{"formula": "4H-SiC", "sg": "P63mc", "case": "As on Si's site next to Sc on Si's site, in its lowest form at each charge", "xc": "HSE06", "remark": "not checked against measurements", "V_rel (q = +1, EF = VBM) [Å³]": 10.9, "Ω_rel for q = +1 with EF at the conduction-band minimum [Å³]": 11.3, "formation energy shift per percent of tensile biaxial (001) strain, q = +1, at EF = EV [meV/%]": -368, "strain derivative of the defect formation energy for uniaxial stress along [100] (tensile strain positive), charge state +1, EF at the VBM, minimum over defect orientations [meV/%]": -149, "maximum strain derivative of the defect formation energy over orientations, uniaxial tension along [100], charge state +1, Fermi level at the VBM [meV/%]": -144}
{"formula": "platinum dialuminide", "sg": "Fm-3m, no. 225", "case": "Ta at the Pt position, Δμi ≤ 0 and vacancy E_f ≥ 0 as the only bounds on the rich limits, no limits from other compounds", "xc": "r²SCAN", "remark": "not checked against measurements", "Ta impurity formation energy in the Pt-rich limit, referenced to bulk Ta [eV]": 5.25, "Ta impurity formation energy in the Al-rich limit, referenced to bulk Ta [eV]": 2.35}
{"formula": "HN(CH3)2* → N(CH3)2* + H* step on the (001) face of Al/Cu-terminated η2-CuAl, indexed with b < c < a", "xc": "harmonic transition-state theory on rev-vdW-DF2", "remark": "this method missed its lab check on barriers", "log10(kf/s⁻¹) at 200 °C": 5.0, "log10(kf/s⁻¹) at 300 °C": 6.5, "log10(kf/s⁻¹) at 400 °C": 7.5, "base-10 logarithm of the per-site reverse rate constant in s⁻¹ at 300 °C and unit coverages": 5.5, "log10 of the reactive uptake coefficient per gas-surface collision at T = 300 °C": 0.0}
{"formula": "α-quartz SiO2(0001) with 9.7 geminal OH groups per nm²", "case": "etch step (*O)2Si(OH)2 + HF(g) + NH3(g) → (*O)2SiF(OH) + H2O(g) + NH3(g) (HF replacing OH, with NH3 as the proton's relay), periodic surface cell, 1.44 nm² in area", "xc": "ωB97M-V//r2SCAN+rVV10 with a CCSD(T) cluster correction", "remark": "not checked against measurements", "reaction energy at infinite separation of both reactants and products [eV]": -0.10, "reaction energy with products still adsorbed, relative to the separated reactants [eV]": -0.77, "co-desorption energy of the two gaseous products [eV]": 0.67}
{"formula": "AlN(10-10), with one NH2 on each top Al and one H on each top N", "case": "band of the rock of CH3 bonded to C (mixed with the rock of CH2 bonded to C and N; the lower in wavenumber of 2 such; 2 modes per cell) at the reacting site after the step N-H* + Hf(NEtMe)4 → N-Hf(NEtMe)3* + HNEtMe, 0.9 nm² cell", "xc": "r2SCAN+rVV10", "remark": "not checked against measurements; noisy force constants; the product may have lower forms", "IIR per cell (E ⊥ surface) [km/mol]": 2.0}
{"formula": "the reaction Ni(dmap)2* → Ni(CH3N(CH3)CHCH(CH3)O)(dmap)* + H* on Ni/Si-terminated NiSi(111) precovered with 5.2 Cl per nm²", "case": "1.54 nm² cell, dmap: 1-dimethylamino-2-propoxide", "xc": "rev-vdW-DF2", "remark": "this method missed its lab check on clean surfaces' barriers; the layer rearranges into a higher form than its reference, and a lower one may exist; the search may have missed a lower arrangement of the layer; the clean surface was searched harder than the layer", "change in apparent activation energy relative to the clean surface, both measured from the gas phase [eV]": 1.03}
{"formula": "2H-MoTe2", "sg": "P63/mmc", "case": "interstitial Ni", "xc": "r2SCAN+rVV10 with HSE06 band edges", "remark": "a lower state may be missing; such peaks were too low in GaN", "peak photon energy emitted if electron capture by the +1 charge state is radiative [eV]": 0.83}
{"formula": "hydroxylated m-ZrO2(-111) surface bearing 2.3 terminal and 2.3 bridging OH plus 2.3 H2O per nm²", "case": "reaction O-H* + MgCp2 → O-Mg(C5H5)* + CpH (first ligand exchange), slab model with a 1.33 nm² lateral cell", "xc": "r2SCAN+rVV10", "net Bader charge of the reacting H atom at the saddle point [e]": 0.47, "net Bader charge of the reacting Mg atom at the saddle point [e]": 1.73}
{"formula": "α-alumina", "sg": "R-3c, no. 167", "case": "defect pair of Y at the Al position and Y at the Al position, lowest-energy structure taken separately for each charge", "xc": "r²SCAN", "remark": "the supercell may bias an open shell's anisotropy; not checked against measurements", "lowest eigenvalue of the elastic dipole tensor in charge state +1, with the Fermi level at the VBM (positive for lattice expansion) [eV]": 31.1, "elastic dipole tensor, middle principal component, q = +1, EF at VBM, positive if the defect expands the lattice [eV]": 44.1, "largest principal elastic dipole component, q = +1, Fermi level referenced to and set at the VBM (positive sign for lattice dilation) [eV]": 48.2}
{"formula": "w-Al0.67Sc0.33N:(Si,C) with Si substituting 2.08% of cations and C substituting 2.08% of anions", "case": "zero pressure, one Al31Sc16SiCN47 SQS", "xc": "HSE06 on r2SCAN+rVV10 geometries", "remark": "this method missed its lab check", "calculated band gap (counting any defect levels) [eV]": 3.7}
{"formula": "interstitial F in amorphous In-Ga-Zn oxide (In:Ga:Zn = 1:4:1)", "case": "mean over 4 sites with 1 In + 1 Ga around the defect's anion, Fermi level at the conduction band minimum, against ½F2", "xc": "HSE06", "remark": "a learned potential made the glass; not checked against measurements", "E_f (q = -1) [eV]": -3.62}
{"formula": "diamond (carbon)", "case": "defect pair of Mg on a lattice site and O on a lattice site, charge +1, spin 3/2, about Cs symmetry, nucleus: C with 4 C at 1.53 to 1.55 Å, 2.33 Å from the atom with the most spin, mean of 2 alike", "xc": "PBEsol on HSE06 geometries", "remark": "the ground state is unsure", "A_iso(¹³C) [MHz]": 12.7, "dipolar part of the ¹³C hyperfine interaction, (A∥ − A_iso)/2 [MHz]": 1.82, "net spin within the atom's Voronoi cell [electrons]": 0.044}
{"formula": "amorphous gallium-zinc oxide (5:1 Ga:Zn)", "case": "Ga atom (bonded to 5 O; 3.16 Å from the defect) at interstitial H (charge -1; as H on metal; nearest metals Ga at 1.6 Å, Ga at 2.7 Å, Ga at 3.2 Å, Ga at 3.2 Å and Zn at 3.4 Å)", "xc": "r²SCAN", "remark": "such values missed their lab check; a learned potential made the glass; usually not the lowest form at this charge; includes a lasting rearrangement of the glass", "⁷¹Ga quadrupole coupling C_Q (eQV_zz/h) [MHz]": -15.5, "quadrupole asymmetry parameter η": 0.78}
{"formula": "amorphous InGaZnO_x (In/Ga/Zn molar ratio 1/3/6)", "case": "O atom (of a hydroxyl; neighbours Ga at 1.93 Å (which has 4 O), Zn at 2.09 Å (4 O); H at 0.971 Å; 0.97 Å from the defect) at interstitial H (charge +1; as a hydroxyl; nearest metals Ga at 2.5 Å, Zn at 2.6 Å, In at 3.0 Å, Zn at 3.0 Å and Zn at 3.1 Å)", "xc": "r2SCAN ΔSCF", "remark": "a learned potential made the glass; without the cell's charged background, about 0.2 eV higher per unit of positive charge", "O 1s XPS binding energy shift vs. the mean over O atoms in the defect-free film [eV]": 2.09}
{"formula": "hafnium silicate", "sg": "I4_1/amd, no. 141", "case": "defect pair of P at the Si position and a vacancy on the Hf sublattice, charge -1, atom: O with 1 O at 1.49 Å and 1 Si at 1.70 Å, 1.9 Å from the defect", "xc": "r2SCAN ΔSCF", "remark": "such values missed their lab check; less sure, as charge may have moved towards the hole", "O 1s BE shift vs. pristine crystal [eV]": 1.54, "final-state term of the O 1s CLS (referenced to the defect-free bulk) [eV]": -0.22}
{"formula": "InAl3As4", "sg": "P-43m", "case": "interstitial W, an ordered alloy", "xc": "HSE06", "remark": "a lower state may be missing; this method missed its lab check on levels", "ZPL energy for hole capture by the 0 charge state [eV]": 1.13, "relaxation energy for hole capture in charge state 0 [eV]": 0.17, "⟨ħω⟩ (h⁺ capture, initial q = 0) [meV]": 35, "lower bound to the Huang-Rhys S factor for hole capture at a centre in charge state 0": 4.8, "classical barrier for nonradiative hole capture in charge state 0 [eV]": 1.40, "photoluminescence peak energy for radiative recombination of a valence-band hole with the defect in charge state 0 [eV]": 0.97}
{"formula": "shorted MIM capacitor with a wurtzite AlN(0001) dielectric and Cr(001) electrodes", "case": "8 cation monolayers, single-domain state, abrupt contacts to body-centred cubic Cr strained onto the film", "xc": "LDA on r2SCAN+rVV10 geometries", "remark": "the same calculation in HSE06 missed its lab check; sensitive to spin", "electron barrier height for polarization directed away from the interface [eV]": 2.04, "electron barrier height for polarization directed toward the interface [eV]": 2.04, "Schottky barrier for holes ΦBp (P away from the contact) [eV]": 2.29, "Schottky barrier for holes ΦBp (P toward the contact) [eV]": 2.29}
{"formula": "gas-phase conversion of Sn(CH3)4 to Sn(CH3)3I via protonolysis by HI with release of CH4", "xc": "ωB97X-D3(BJ)", "Sn-I distance (new bond, first product) [Å]": 2.66, "Mayer bond order of the first product's new tin–iodine bond": 0.96, "Hirshfeld charge q(Sn) in the first product [e]": 0.48, "H–C internuclear separation for the new bond in the second-listed product [Å]": 1.10, "Mayer's bond order for the new hydrogen-carbon bond in the second-listed product": 1.00}
{"formula": "cristobalite-like germanium diselenide", "sg": "I-42d, no. 122", "case": "Cu at the Ge position, optimal growth conditions for doping, Cu at -0.5 eV and Ge at -0.9 eV on a chemical-potential scale where the pure elements are 0", "xc": "r2SCAN+rVV10 with HSE06 band edges", "remark": "an unsure finite-size correction; not checked against measurements", "energy of formation for net charge -3 with the electron chemical potential at the VBM [eV]": 6.09}
{"formula": "pristine Rh(111)", "case": "band of the Mo-F stretch of F bonded to Mo (one mode per cell) at the reacting site after the step MoF6 → MoF5* + F*, computational cell 1.0 nm² in area", "xc": "r2SCAN+rVV10", "remark": "such values missed their lab check in r2SCAN+rVV10; the product may have lower forms", "harmonic frequency [1/cm]": 687}
{"formula": "Aurivillius-phase strontium bismuth tantalate", "sg": "Cmc2_1, no. 36", "case": "Cd at the Sr position", "xc": "HSE06", "remark": "this charge state isn't settled", "d_min(Cd–O), q = +2 [Å]": 2.25, "off-center displacement of Cd (charge state +2) [Å]": 0.32}
{"formula": "TS of the protolysis B(CH3)3(g) + HI(g) → BI(CH3)2(g) + CH4(g)", "case": "on the singlet surface", "xc": "ωB97X-D3(BJ)", "magnitude of ν_imag [1/cm]": 896, "r_B–H (extra reactant–reactant bond) [Å]": 1.45, "Mayer bond order of the extra boron–hydrogen bond connecting the two reactant fragments": 0.21, "total Hirshfeld charge of the reactant 1 fragment [e]": 0.02}
{"formula": "β-gallium oxide", "case": "defect pair of Sn at the Ga position and interstitial O, charge 0, spin 1/2, on the Ga site with 6 O at a mean 2.00 Å, about C1 symmetry, nucleus: Sn with 7 O at 2.04 to 2.20 Å, part of the defect, 2.2 Å from the atom with the most spin", "xc": "r2SCAN on HSE06 geometries", "remark": "this charge is never the stable one; the isotropic part lacks core polarization", "isotropic component of the tin-119 hyperfine tensor [MHz]": 351, "anisotropic ¹¹⁹Sn hyperfine coupling constant b (A∥ = a + 2b) [MHz]": 10.7}
{"formula": "Al(CH3CH(CH2)CH3)2(iPr-amd) adsorbed on Al/Cu-terminated θ-CuAl2(101)", "case": "iPr-amd: N,N'-diisopropylacetamidinate", "xc": "r2SCAN+rVV10//rev-vdW-DF2", "remark": "the same calculation in rev-vdW-DF2 missed its lab check", "E_ads (negative if bound) [eV]": -1.27, "formation energy taking Al(s), CH4(g), NH3(g) and H2(g) as the reference states [eV]": 10.74}